Relaxed structures from a DFT study of these cases:
- N on Si's site with added H near the interface of nitrided SiO2 on Si(001)
- N on Si's site near the interface of nitrided SiO2 on Si(001)

They can include metastable forms and reference structures, such as a clean host or a free molecule. Learned potentials proposed many of the starting structures, and made any amorphous part.

A periodic cell (H6N10O79Si168), relaxed in r2SCAN:
263
Lattice="12.1738 0 0 0 12.1738 0 0.1774 0.0424 29.7856" pbc="T T T"
O 0.732 5.745 0.144
O 4.863 9.832 0.174
O 7.215 2.572 0.325
Si 10.697 11.704 0.337
Si 1.619 0.269 0.379
Si 8.763 3.03 0.579
Si 4.025 5.36 0.563
Si 10.763 7.859 0.594
Si 6.361 10.351 0.614
Si 5.781 1.897 0.687
O 1.283 3.386 0.651
Si 8.481 6.979 0.73
Si 3.415 9.261 0.721
Si 0.06 6.317 1.569
Si 9.787 1.235 1.747
Si 1.406 2.187 1.76
Si 10.932 9.853 1.809
Si 4.846 3.644 1.918
Si 8.595 4.947 1.898
Si 3.745 7.27 1.876
Si 7.339 8.623 1.908
Si 6.098 0.014 2.015
Si 2.416 10.911 1.972
Si 11.635 1.818 3.113
Si 10.541 5.42 3.104
Si 1.827 6.73 3.127
Si 8.02 0.591 3.232
Si 6.726 4.297 3.217
Si 5.545 7.893 3.244
Si 0.586 10.277 3.243
Si 3.07 2.947 3.264
Si 9.155 9.259 3.251
Si 4.232 11.616 3.308
Si 11.032 3.623 4.534
Si 2.411 4.858 4.495
Si 9.834 7.303 4.458
Si 0.027 12.169 4.533
Si 7.359 2.441 4.556
Si 6.127 6.081 4.611
Si 1.231 8.479 4.585
Si 4.881 9.73 4.571
Si 3.687 1.218 4.698
Si 8.564 10.996 4.669
Si 9.186 3.05 5.91
Si 0.64 4.249 5.922
Si 4.249 5.458 5.892
Si 8 6.698 5.885
Si 11.584 7.89 5.922
Si 3.064 9.103 5.923
Si 6.704 10.344 5.943
Si 1.824 0.591 5.96
Si 5.553 1.815 5.978
Si 10.421 11.577 5.959
Si 9.788 1.223 7.287
Si 1.236 2.435 7.299
Si 4.891 3.656 7.288
Si 8.568 4.883 7.28
Si 12.193 6.074 7.283
Si 3.659 7.275 7.278
Si 7.34 8.508 7.272
Si 11.002 9.719 7.291
Si 2.456 10.922 7.285
Si 6.11 12.133 7.334
Si 7.971 0.569 8.633
Si 6.716 4.285 8.643
Si 5.491 7.887 8.63
Si 9.157 9.128 8.636
Si 11.593 1.831 8.662
Si 3.068 3.026 8.655
Si 10.378 5.498 8.656
Si 1.843 6.674 8.653
Si 0.657 10.308 8.653
Si 4.267 11.491 8.679
Si 7.361 2.413 9.936
Si 3.67 1.171 9.98
Si 10.995 3.676 9.995
Si 2.477 4.865 10.025
Si 6.082 6.104 10.033
Si 9.741 7.322 10.024
Si 1.241 8.489 10.033
Si 8.556 10.926 10.023
Si 12.217 12.145 9.98
Si 4.834 9.639 10.076
Si 5.542 1.765 11.259
Si 9.154 3.078 11.311
Si 1.867 0.532 11.354
Si 0.643 4.262 11.364
Si 4.274 5.482 11.441
Si 7.9 6.725 11.384
Si 11.561 7.978 11.373
Si 6.705 10.282 11.356
Si 10.407 11.559 11.353
Si 3.003 8.954 11.521
Si 9.855 1.278 12.62
Si 5.014 3.585 12.607
Si 6.099 12.134 12.644
Si 1.32 2.402 12.66
Si 8.44 4.855 12.69
Si 12.064 6.1 12.654
Si 7.248 8.499 12.803
Si 10.961 9.777 12.799
Si 2.403 10.865 12.771
Si 3.492 7.089 13.043
Si 7.986 0.677 13.845
Si 3.26 2.881 13.902
Si 11.686 1.874 14.024
Si 10.241 5.5 13.977
Si 4.293 11.442 14.028
Si 6.699 4.218 14.123
Si 9.098 9.186 14.127
Si 0.597 10.339 14.241
Si 5.441 7.859 14.255
Si 1.327 6.344 14.457
H 3.065 4.062 14.779
Si 11.392 3.913 15.221
Si 3.915 1.151 15.315
Si 7.601 2.429 15.345
Si 8.587 11.185 15.313
N 0.807 4.841 15.426
Si 9.659 7.273 15.391
Si 0.109 0.148 15.542
Si 5.952 5.926 15.57
Si 4.934 9.802 15.593
Si 1.064 8.443 15.659
Si 5.909 1.317 16.581
Si 10.211 0.119 16.688
Si 2.033 1.077 16.684
Si 9.661 2.64 16.651
Si 1.839 4.35 16.742
Si 6.654 11.227 16.664
Si 7.788 6.903 16.755
Si 3.112 8.824 16.848
Si 3.922 5.664 16.914
Si 11.251 8.084 16.915
O 1.803 2.702 16.993
O 7.17 8.45 17.026
H 10.649 9.445 17.009
O 3.54 7.256 17.09
H 5.61 1.853 17.938
O 2.346 0.119 18.003
O 9.132 3.32 18.095
O 1.11 4.954 18.073
N 10.017 11.444 18.228
N 7.244 10.831 18.32
O 4.275 5.209 18.446
O 0.448 10.56 18.355
Si 7.058 9.137 18.512
N 3.008 9.537 18.461
Si 1.986 10.903 18.791
Si 8.407 6.723 19.048
O 5.588 8.816 19.068
Si 8.511 11.736 19.057
O 8.219 1.172 19.217
Si 11.235 10.644 19.195
Si 11.186 7.507 19.25
O 8.188 8.339 19.376
Si 8.44 2.769 19.467
Si 0.944 5.313 19.63
O 7.13 5.978 19.686
N 9.954 6.245 19.691
O 0.435 6.861 19.742
Si 4.093 8.833 19.651
O 6.97 3.393 19.838
Si 3.857 5.681 19.944
N 10.986 9.08 20.036
O 3.772 7.296 20.067
O 11.922 4.404 20.243
O 2.381 5.128 20.355
O 1.99 11.152 20.388
O 11.373 11.748 20.398
Si 6.594 4.78 20.612
O 8.78 11.231 20.58
Si 10.406 4.835 20.693
N 9.438 3.332 20.785
O 5.006 4.979 20.849
O 4.069 9.758 20.985
Si 10.106 11.723 21.411
Si 2.904 10.68 21.636
Si 10.739 9.062 21.77
O 7.415 4.959 22.002
O 9.85 0.94 22.092
O 10.544 5.367 22.242
O 9.429 8.227 22.218
Si 9.319 2.438 22.303
O 3.439 12.034 22.329
O 10.476 10.537 22.419
O 12.033 8.506 22.576
O 2.138 9.777 22.725
O 7.853 2.257 23.02
O 5.842 0.545 23.087
O 10.376 3.045 23.348
Si 7.102 5.636 23.436
Si 11.021 4.508 23.537
O 5.507 5.529 23.525
Si 4.307 0.366 23.578
O 0.455 4.429 23.602
O 7.493 7.202 23.574
Si 0.947 9.142 23.595
Si 8.783 8.184 23.715
Si 6.998 1.252 23.985
O 2.94 5.222 24.002
O 3.867 1.815 24.186
O 8.402 9.658 24.303
O 7.929 0.087 24.56
O 7.832 4.767 24.588
H 9.744 7.575 24.628
O 1.444 7.941 24.56
O 0.367 10.291 24.562
Si 1.604 4.639 24.708
Si 4.4 5.438 24.663
O 4.17 11.421 24.744
O 10.416 5.057 24.929
O 10.292 11.46 25.104
O 6.208 1.98 25.246
Si 8.736 11.006 25.154
Si 4.653 2.482 25.469
O 4.681 4.104 25.544
O 4.509 6.813 25.508
O 1.887 3.3 25.561
Si 9.03 4.64 25.671
Si 11.668 10.923 25.748
O 1.128 5.675 25.83
Si 0.919 7.247 25.928
O 5.38 9.404 25.888
Si 4.375 10.666 26.142
O 11.523 7.453 26.212
O 9.109 3.14 26.273
Si 5.28 7.876 26.461
O 0.368 12.054 26.495
O 2.994 10.015 26.71
O 8.352 10.768 26.706
O 6.757 7.349 26.777
N 3.784 2.052 26.92
O 8.76 5.652 26.882
O 11.273 9.883 26.915
Si 2.294 2.932 27.087
O 1.72 7.79 27.207
O 9.227 8.2 27.245
Si 10.827 8.4 27.317
O 4.867 11.753 27.255
O 10.808 1.473 27.507
Si 8.161 7.012 27.484
Si 9.41 2.258 27.605
O 1.165 2.012 27.748
Si 2.883 8.748 27.725
Si 12.257 0.833 27.776
H 7.274 1.35 27.793
O 4.32 7.976 27.767
N 8.238 1.047 27.86
Si 4.213 0.842 28.06
O 2.327 4.246 28.06
Si 8.439 11.545 28.125
O 11.349 8.069 28.797
O 9.541 3.301 28.858
O 9.86 11.316 28.898
O 2.95 0.398 28.979
O 5.349 1.468 29.027
O 7.294 10.847 29.033
O 7.924 6.806 29.056
H 5.107 5.598 29.184
O 2.561 9.183 29.234
N 0.217 0.087 29.355
Si 2.082 4.682 29.619

A periodic cell (H6N10O79Si168, charge +1, net moment 1 μB), relaxed in r2SCAN:
263
Lattice="12.1738 0 0 0 12.1738 0 0.1774 0.0424 29.7856" pbc="T T T"
O 0.738 5.768 0.132
O 4.863 9.873 0.172
O 7.223 2.593 0.309
Si 10.705 11.721 0.323
Si 1.626 0.283 0.369
Si 8.771 3.051 0.56
O 1.281 3.411 0.643
Si 4.027 5.386 0.551
Si 10.772 7.889 0.602
Si 6.366 10.385 0.596
Si 5.79 1.913 0.669
Si 8.492 6.996 0.719
Si 3.417 9.291 0.71
Si 0.068 6.339 1.558
Si 9.791 1.255 1.732
Si 1.407 2.208 1.745
Si 10.931 9.882 1.815
Si 4.847 3.665 1.897
Si 8.602 4.968 1.884
Si 3.748 7.299 1.864
Si 7.342 8.649 1.884
Si 6.102 0.04 2.01
Si 2.412 10.933 1.973
Si 11.634 1.842 3.101
Si 10.546 5.441 3.091
Si 1.832 6.759 3.116
Si 8.022 0.619 3.219
Si 3.07 2.972 3.247
Si 6.726 4.327 3.192
Si 5.549 7.926 3.229
Si 9.148 9.286 3.242
Si 0.58 10.309 3.25
Si 4.232 11.644 3.299
Si 9.829 7.323 4.44
Si 12.183 0.03 4.536
Si 7.36 2.479 4.531
Si 11.03 3.647 4.523
Si 2.41 4.883 4.481
Si 6.124 6.109 4.591
Si 1.23 8.504 4.58
Si 4.881 9.76 4.564
Si 3.679 1.248 4.687
Si 8.556 11.025 4.66
Si 5.553 1.864 5.945
Si 9.179 3.082 5.897
Si 0.637 4.277 5.908
Si 4.246 5.49 5.874
Si 7.995 6.719 5.866
Si 11.574 7.912 5.905
Si 3.064 9.136 5.917
Si 6.699 10.378 5.938
Si 1.811 0.624 5.952
Si 10.396 11.617 5.967
Si 6.113 0.025 7.3
Si 9.753 1.271 7.301
Si 1.225 2.469 7.292
Si 4.883 3.691 7.273
Si 8.559 4.908 7.27
Si 12.182 6.098 7.271
Si 3.656 7.301 7.267
Si 7.334 8.526 7.252
Si 10.983 9.741 7.267
Si 2.442 10.956 7.276
Si 3.058 3.07 8.642
Si 6.707 4.31 8.635
Si 10.366 5.526 8.648
Si 1.831 6.707 8.636
Si 5.491 7.91 8.614
Si 9.145 9.148 8.619
Si 0.631 10.319 8.629
Si 4.272 11.584 8.625
Si 7.927 0.635 8.666
Si 11.577 1.868 8.656
Si 12.179 12.154 9.943
Si 3.647 1.227 9.976
Si 7.276 2.469 10.007
Si 10.971 3.709 9.999
Si 2.461 4.904 10.013
Si 6.088 6.116 10.028
Si 9.742 7.35 10.021
Si 1.222 8.511 10.024
Si 4.861 9.741 9.968
Si 8.534 10.954 9.992
Si 1.825 0.549 11.298
Si 9.137 3.093 11.328
Si 6.691 10.323 11.317
Si 10.387 11.541 11.324
Si 5.421 1.864 11.374
Si 0.631 4.29 11.361
Si 4.259 5.533 11.422
Si 7.914 6.738 11.387
Si 11.558 7.968 11.404
Si 3.042 9.137 11.371
Si 9.768 1.23 12.593
Si 1.212 2.372 12.595
Si 6.035 12.144 12.626
Si 8.472 4.867 12.723
Si 12.165 6.109 12.73
Si 2.377 10.935 12.745
Si 4.796 3.686 12.785
Si 3.68 7.381 12.81
Si 7.283 8.546 12.763
Si 10.978 9.804 12.812
Si 7.917 0.624 13.84
Si 11.606 1.8 14.005
Si 1.71 7.023 14.024
Si 4.261 11.441 14.022
Si 2.925 2.936 14.08
Si 6.67 4.244 14.126
Si 10.322 5.505 14.079
Si 9.106 9.188 14.104
Si 5.515 7.936 14.23
Si 0.587 10.477 14.26
H 1.642 4.807 14.736
Si 10.749 3.535 15.242
N 1.962 3.937 15.174
Si 3.806 1.128 15.303
Si 7.389 2.349 15.306
Si 8.517 11.135 15.32
Si 9.665 7.298 15.402
Si 6.006 5.982 15.542
Si 12.246 0.213 15.642
Si 1.115 8.621 15.633
Si 4.917 9.801 15.615
Si 5.766 1.26 16.608
Si 9.329 2.4 16.702
Si 6.603 11.194 16.715
Si 10.122 12.189 16.71
Si 2.094 0.976 16.842
Si 7.81 6.909 16.768
Si 2.261 4.075 16.866
Si 11.296 8.107 16.85
Si 3.132 8.764 16.881
H 10.71 9.475 16.918
Si 4.111 5.643 16.995
O 3.459 7.159 17.022
O 7.179 8.45 17.039
O 2.173 2.526 17.436
O 1.111 4.889 17.721
H 5.528 1.865 17.947
O 8.931 3.245 18.08
O 2.428 12.1 18.053
N 9.963 11.349 18.245
O 0.435 10.499 18.356
N 7.185 10.784 18.371
O 4.64 5.422 18.516
Si 7.033 9.079 18.545
N 2.996 9.403 18.514
Si 1.973 10.755 18.85
Si 8.415 6.669 19.058
O 5.567 8.692 19.073
Si 8.473 11.662 19.108
Si 11.212 7.47 19.175
Si 11.219 10.579 19.197
O 8.187 1.097 19.268
Si 0.968 5.232 19.322
O 8.166 8.278 19.405
Si 8.369 2.702 19.515
O 0.489 6.779 19.508
N 9.994 6.204 19.615
O 7.203 5.85 19.715
Si 4.097 8.764 19.719
O 6.913 3.289 19.965
O 11.946 4.331 19.963
O 2.432 5.018 20.002
Si 3.927 5.674 19.953
N 11.013 9.007 20.025
O 3.741 7.261 20.219
O 1.947 11.004 20.445
O 11.356 11.704 20.374
Si 10.476 4.762 20.57
O 8.775 11.154 20.619
N 9.46 3.288 20.74
Si 6.593 4.72 20.685
O 5 4.939 20.924
O 4.121 9.756 20.998
Si 10.115 11.67 21.422
Si 2.933 10.632 21.678
Si 10.795 9.004 21.772
O 9.863 0.9 22.079
O 7.425 4.931 22.059
O 10.7 5.292 22.102
O 9.498 8.166 22.244
Si 9.346 2.407 22.281
O 3.44 12.021 22.32
O 10.526 10.485 22.41
O 12.118 8.482 22.547
O 2.233 9.719 22.799
O 7.879 2.245 22.994
O 5.851 0.548 23.06
O 10.412 3.024 23.305
Si 11.068 4.485 23.465
O 5.509 5.588 23.542
Si 7.107 5.644 23.475
Si 4.321 0.358 23.565
O 0.494 4.39 23.593
O 7.537 7.199 23.591
Si 0.99 9.113 23.619
Si 8.826 8.18 23.735
Si 7.011 1.248 23.96
O 2.945 5.244 24.023
O 3.878 1.803 24.179
O 8.436 9.665 24.283
O 7.945 0.084 24.529
O 0.382 10.283 24.541
O 7.805 4.766 24.636
O 1.441 7.915 24.6
Si 1.617 4.63 24.718
Si 4.407 5.45 24.682
H 9.777 7.599 24.674
O 4.2 11.408 24.727
O 10.402 5.093 24.805
Si 8.759 11.015 25.138
O 10.315 11.472 25.082
O 6.226 1.974 25.223
Si 4.669 2.475 25.456
O 4.701 4.097 25.524
O 1.919 3.29 25.56
Si 9.07 4.668 25.642
O 4.509 6.804 25.558
Si 11.69 10.932 25.727
O 1.094 5.642 25.839
O 5.404 9.395 25.888
Si 0.921 7.217 25.966
Si 4.388 10.65 26.128
O 9.185 3.174 26.252
O 11.531 7.442 26.262
Si 5.305 7.875 26.482
O 0.39 12.063 26.476
O 3.004 9.987 26.679
O 8.369 10.789 26.69
O 8.851 5.697 26.85
O 6.785 7.338 26.774
N 3.81 2.05 26.915
O 11.293 9.897 26.895
Si 2.321 2.931 27.087
O 1.758 7.744 27.231
O 4.865 11.738 27.247
O 9.238 8.24 27.275
Si 10.84 8.427 27.333
O 10.834 1.485 27.501
Si 8.197 7.022 27.476
Si 9.444 2.282 27.587
O 1.193 2.011 27.749
Si 2.903 8.74 27.723
Si 12.279 0.837 27.762
N 8.262 1.076 27.829
H 7.299 1.385 27.769
O 4.354 7.998 27.795
Si 4.229 0.835 28.052
O 2.348 4.249 28.055
Si 8.451 11.573 28.105
O 9.557 3.321 28.845
O 11.372 8.13 28.817
O 9.868 11.334 28.887
O 2.967 0.402 28.98
O 5.37 1.458 29.015
O 7.953 6.786 29.044
O 7.297 10.889 29.018
H 5.112 5.625 29.175
O 2.568 9.213 29.22
N 0.229 0.092 29.344
Si 2.086 4.701 29.607

A periodic cell (H6N10O79Si168), relaxed in r2SCAN:
263
Lattice="12.1738 0 0 0 12.1738 0 0.1774 0.0424 29.7856" pbc="T T T"
O 0.751 5.758 0.151
O 4.874 9.862 0.162
O 7.231 2.572 0.317
Si 10.704 11.729 0.327
Si 1.63 0.28 0.376
Si 8.773 3.051 0.559
O 1.297 3.398 0.65
Si 4.041 5.377 0.574
Si 10.786 7.875 0.611
Si 6.371 10.389 0.599
Si 5.796 1.901 0.685
Si 8.509 6.974 0.718
Si 3.428 9.278 0.708
Si 0.078 6.328 1.579
Si 9.799 1.258 1.739
Si 1.417 2.198 1.759
Si 10.936 9.877 1.813
Si 4.857 3.65 1.916
Si 8.61 4.956 1.903
Si 3.756 7.293 1.878
Si 7.35 8.636 1.872
Si 6.104 0.028 2.028
Si 2.419 10.919 1.971
Si 11.643 1.832 3.115
Si 10.555 5.43 3.11
Si 1.84 6.75 3.135
Si 8.031 0.608 3.232
Si 6.734 4.309 3.215
Si 5.562 7.916 3.236
Si 9.154 9.272 3.243
Si 3.078 2.958 3.265
Si 0.589 10.294 3.254
Si 4.234 11.626 3.315
Si 12.195 0.012 4.548
Si 11.041 3.634 4.541
Si 2.419 4.872 4.497
Si 9.841 7.317 4.459
Si 7.364 2.457 4.555
Si 6.133 6.097 4.604
Si 1.238 8.495 4.6
Si 4.89 9.742 4.582
Si 3.684 1.229 4.704
Si 8.565 11.008 4.671
Si 9.189 3.064 5.912
Si 0.647 4.266 5.927
Si 4.254 5.478 5.892
Si 8.005 6.704 5.881
Si 11.586 7.907 5.935
Si 3.075 9.116 5.944
Si 1.82 0.605 5.974
Si 5.552 1.837 5.972
Si 6.708 10.361 5.959
Si 10.41 11.595 5.98
Si 9.771 1.25 7.31
Si 1.236 2.454 7.31
Si 4.886 3.676 7.289
Si 8.571 4.891 7.283
Si 12.198 6.086 7.295
Si 3.67 7.281 7.3
Si 7.345 8.506 7.273
Si 10.997 9.735 7.311
Si 2.45 10.935 7.306
Si 6.105 12.167 7.336
Si 6.711 4.301 8.641
Si 9.152 9.116 8.649
Si 7.941 0.615 8.664
Si 11.59 1.852 8.673
Si 3.065 3.055 8.666
Si 10.382 5.496 8.663
Si 1.845 6.687 8.673
Si 5.511 7.888 8.652
Si 0.649 10.318 8.684
Si 4.264 11.541 8.682
Si 3.647 1.212 10.008
Si 7.299 2.459 9.988
Si 11.002 3.688 10.024
Si 9.758 7.306 10.045
Si 4.843 9.682 10.04
Si 8.52 10.931 9.995
Si 12.207 12.172 9.999
Si 2.474 4.882 10.056
Si 6.113 6.095 10.066
Si 1.228 8.489 10.067
Si 5.459 1.853 11.348
Si 9.143 3.083 11.313
Si 10.376 11.508 11.307
Si 1.841 0.597 11.392
Si 0.65 4.264 11.414
Si 7.951 6.691 11.433
Si 11.571 7.895 11.433
Si 6.678 10.324 11.351
Si 4.282 5.519 11.457
Si 3.027 9.054 11.475
Si 9.736 1.196 12.543
Si 6.014 12.165 12.653
Si 1.317 2.444 12.759
Si 4.893 3.665 12.759
Si 8.572 4.832 12.785
Si 12.203 6.07 12.805
Si 7.281 8.529 12.758
Si 10.947 9.742 12.767
Si 2.384 10.924 12.764
Si 3.612 7.26 12.954
Si 7.905 0.633 13.848
Si 11.546 1.717 13.915
Si 6.729 4.243 14.121
Si 9.103 9.15 14.101
Si 4.202 11.581 14.074
Si 3.092 3.246 14.213
Si 10.423 5.385 14.175
Si 5.503 7.972 14.216
Si 0.572 10.322 14.181
Si 1.716 6.606 14.362
H 1.118 2.807 15.224
Si 7.417 2.357 15.345
Si 8.482 11.111 15.305
Si 3.709 1.295 15.392
Si 11.078 3.433 15.432
Si 9.717 7.258 15.394
Si 6.058 6.027 15.487
Si 12.122 12.19 15.477
Si 1.121 8.534 15.625
Si 4.905 9.895 15.564
N 0.776 3.327 16.041
Si 2.044 4.872 16.05
Si 5.737 1.302 16.63
Si 1.771 0.927 16.7
Si 9.386 2.379 16.685
Si 7.834 6.951 16.729
Si 6.575 11.233 16.698
Si 10.081 12.146 16.69
Si 4.083 5.829 16.797
Si 3.14 8.917 16.833
Si 11.297 8.134 16.859
H 10.699 9.497 16.882
O 7.193 8.488 17.008
O 3.706 7.405 17.083
O 1.099 2.461 17.179
O 1.232 5.287 17.535
O 2.2 0.083 18.041
H 5.596 1.866 17.999
O 8.986 3.232 18.066
N 9.937 11.34 18.249
O 4.416 5.268 18.294
O 0.394 10.48 18.387
N 7.161 10.815 18.352
Si 7.019 9.11 18.513
N 2.996 9.56 18.465
Si 1.917 10.853 18.838
Si 8.395 6.7 19.008
Si 0.963 5.321 19.138
O 5.554 8.752 19.053
Si 8.449 11.675 19.097
Si 11.177 7.502 19.179
Si 11.177 10.58 19.212
O 8.177 1.109 19.266
O 8.138 8.302 19.388
Si 8.379 2.712 19.483
O 0.448 6.829 19.539
O 7.144 5.876 19.593
N 9.956 6.23 19.596
Si 4.057 8.787 19.631
O 11.91 4.362 19.681
Si 3.846 5.645 19.769
O 6.923 3.314 19.913
O 2.352 5.018 19.935
O 3.698 7.248 20.007
N 10.958 9.022 20.051
O 1.947 11.095 20.435
O 11.321 11.705 20.39
Si 10.509 4.76 20.457
Si 6.555 4.756 20.582
O 8.734 11.167 20.616
N 9.472 3.299 20.707
O 4.955 4.963 20.751
O 4.046 9.694 20.981
Si 10.07 11.675 21.423
Si 2.91 10.635 21.653
Si 10.743 9.011 21.788
O 7.383 4.996 21.961
O 10.828 5.253 21.989
O 9.829 0.909 22.077
Si 9.34 2.429 22.246
O 9.457 8.159 22.273
O 3.473 11.996 22.316
O 10.463 10.492 22.425
O 12.062 8.495 22.575
O 2.172 9.754 22.776
O 7.871 2.279 22.974
O 5.865 0.55 23.062
O 10.41 3.037 23.272
Si 11.103 4.484 23.391
Si 7.079 5.65 23.407
O 5.484 5.52 23.492
Si 4.336 0.346 23.563
O 0.518 4.349 23.587
O 7.457 7.218 23.574
Si 0.959 9.123 23.617
Si 8.755 8.186 23.747
Si 7.023 1.271 23.946
O 2.938 5.258 24.043
O 3.885 1.789 24.183
O 8.385 9.68 24.291
O 7.966 0.116 24.523
O 7.824 4.778 24.55
O 1.438 7.917 24.58
O 0.375 10.278 24.574
Si 1.614 4.627 24.724
O 10.411 5.13 24.707
Si 4.415 5.439 24.668
H 9.672 7.592 24.711
O 4.214 11.402 24.732
Si 8.74 11.025 25.142
O 10.304 11.45 25.103
O 6.235 1.989 25.215
Si 4.675 2.472 25.456
O 4.7 4.094 25.527
O 4.569 6.803 25.519
O 1.932 3.299 25.577
Si 9.09 4.696 25.563
O 1.057 5.645 25.826
Si 11.684 10.934 25.754
Si 0.91 7.225 25.945
O 5.417 9.397 25.896
Si 4.398 10.649 26.134
O 9.215 3.218 26.219
O 11.523 7.476 26.243
Si 5.324 7.872 26.475
O 0.375 12.086 26.481
O 3.015 9.983 26.683
O 8.342 10.807 26.694
O 8.872 5.736 26.763
O 6.802 7.357 26.8
N 3.822 2.05 26.921
O 11.31 9.915 26.945
Si 2.338 2.936 27.101
O 1.757 7.741 27.209
O 9.249 8.261 27.305
O 4.872 11.739 27.252
Si 10.853 8.437 27.351
O 10.846 1.534 27.508
Si 8.225 7.022 27.468
Si 9.45 2.323 27.563
H 7.307 1.415 27.708
Si 2.907 8.725 27.714
Si 12.279 0.858 27.772
N 8.269 1.109 27.789
O 1.209 2.016 27.761
O 4.351 7.969 27.773
Si 4.234 0.833 28.061
O 2.363 4.255 28.068
Si 8.446 11.607 28.102
O 9.534 3.351 28.834
O 11.395 8.097 28.822
O 9.864 11.372 28.879
O 2.969 0.396 28.982
O 5.37 1.454 29.03
O 8.009 6.72 29.029
O 7.298 10.934 29.03
H 5.124 5.616 29.196
O 2.581 9.186 29.216
N 0.229 0.102 29.348
Si 2.102 4.696 29.626
